First-principles data

According to DFT (PBEsol), a (100)-oriented surface of orthorhombic Pb3S2Se [Immm] (film thickness 4.2 Å) has an ionization energy of 4.83 eV.
According to DFT (PBEsol), a (100)-oriented surface of orthorhombic ordered Hg0.5Zn0.5Te [Pmn21] (film thickness 4.4 Å) has an ionization energy of 5.20 eV.
According to DFT (PBEsol), a (001)-oriented surface of inverse perovskite Ba3SiO (film thickness 7.4 Å) has an ionization energy of 1.83 eV.
At the r2SCAN meta-GGA level, a neutral vacancy on the Se sublattice (site 2 of 3) in a sheet of Hf2Pt2S3Se5 (36-atom supercell) (remark: doubtful) shows an ionization energy of 5.76 eV.
At the HSEsol level, a (111)-oriented surface of cubic Cs2PoI6 [Fm-3m] (film thickness 6.8 Å) shows an ionization energy of 6.58 eV.
At the r2SCAN meta-GGA level, a (100)-oriented surface of tetragonal Li2PbGeSe4 [I-42m] (film thickness 3.4 Å) shows an ionization energy of 5.95 eV.
At the r2SCAN+rVV10 level, a (100)-oriented surface of orthorhombic Na4TlI5 [Immm] (film thickness 9.1 Å) shows an ionization energy of 5.19 eV.
At the DFT (PBEsol) level, a (10-10)-oriented surface of trigonal MgCd2Se3 [P-3m1] (film thickness 6.8 Å) shows an ionization energy of 4.67 eV.
At the SOGGA level, the (010) surface of ZnInGeAs3 [Cm] (8.2 Å film) shows an ionization energy of 4.83 eV.
At the HSE12s level, a (11-20)-oriented surface of rhombohedral NaLi4NBr2 [R-3m] (film thickness 7.6 Å) shows an ionization energy of 4.06 eV.
At the DFT-LDA level, the (010) surface of Al2NP [Cm] (8.7 Å film) shows an ionization energy of 5.45 eV.
According to optB86b-vdW, a (100)-oriented surface of monoclinic Pb3SSeTe [C2/m] (film thickness 19.5 Å) has an ionization energy of 4.62 eV.
At the r2SCAN meta-GGA level, a (001)-oriented surface of orthorhombic KLiCu2Br4 [I222] (film thickness 4.2 Å) shows an ionization energy of 5.54 eV.
According to DFT-LDA, a (11-20)-oriented surface of rhombohedral Pb4SnS4Te [R3m] (film thickness 6.3 Å) has an ionization energy of 4.77 eV.
According to BEEF-vdW, a (010)-oriented surface of orthorhombic ScSbTe3 [Pnma] (film thickness 8.4 Å) has an ionization energy of 5.21 eV.
According to r2SCAN meta-GGA, a (101)-oriented surface of tetragonal K2SCl4Br2 [I4/m] (film thickness 5.7 Å) has an ionization energy of 6.68 eV.
According to DFT (PBEsol), a (100)-oriented surface of tetragonal BaPb2F5I [P4/nmm] (film thickness 6.0 Å) has an ionization energy of 6.64 eV.
At the r2SCAN meta-GGA level, a (100)-oriented surface of tetragonal Cs3ReO4 [I-42m] (film thickness 16.8 Å) shows an ionization energy of 2.96 eV.
At the optB88-vdW level, a (110) film of ordered AlP0.5As0.5 (with a thickness of about 8 Å) shows an ionization energy of 5.79 eV.
According to mBEEF, a (100)-oriented surface of tetragonal FrTl2Cl3 [I4/mmm] (film thickness 9.4 Å) has an ionization energy of 5.78 eV.
According to DFT (PBEsol), a (010)-oriented surface of monoclinic KCNSe [P21/c] (film thickness 7.5 Å) has an ionization energy of 5.47 eV.
According to HSE06 hybrid DFT, the (100) surface of GaAl4AsSb4 [Imm2] (6.4 Å film) has an ionization energy of 5.37 eV.
According to r2SCAN meta-GGA, a sheet of Ge2Si10H3 (Br substitution at the outermost H sites) has an ionization energy of 5.43 eV.
According to HSE06 hybrid DFT, a (100)-oriented surface of tetragonal Mg2HgZn2Se5 [I-4m2] (film thickness 8.3 Å) has an ionization energy of 6.07 eV.
According to HISS, a sheet of orthorhombic SrThBr6 [Pmma] (2-layer) has an ionization energy of 7.89 eV.
According to HISS, a (11-20)-oriented surface of rhombohedral CaZnAsH [R-3m] (film thickness 4.1 Å) has an ionization energy of 5.23 eV.
At the DFT (PBEsol) level, a (10-10)-oriented surface of trigonal LiRhS2 [P-3m1] (film thickness 6.2 Å) shows an ionization energy of 5.62 eV.
According to DFT-LDA, a (100)-oriented surface of tetragonal Cd2Hg2ZnS5 [I-4m2] (film thickness 4.0 Å) has an ionization energy of 5.73 eV.
At the r2SCAN+D4 level, a (100)-oriented surface of tetragonal Sr2CuGaO3S [P4/nmm] (film thickness 9.6 Å) shows an ionization energy of 3.07 eV.
At the r2SCAN meta-GGA level, a (11-20)-oriented surface of rhombohedral Ga4AlN2As3 [R3m] (film thickness 5.5 Å) shows an ionization energy of 5.27 eV.
According to r2SCAN+SOC, a (110)-oriented surface of tetragonal ordered CdS0.5Se0.5 [I41/amd] (film thickness 7.8 Å) has an ionization energy of 5.31 eV.
According to DFT-LDA, the (001) surface of ZnGeO3 [Pnma] (5.0 Å film) has an ionization energy of 6.75 eV.